{"compound": "Nb2RhCo2", "space_group": "P4/mbm", "method": "DFT-HSE06", "calculated electronic band gap [eV]": 0.00}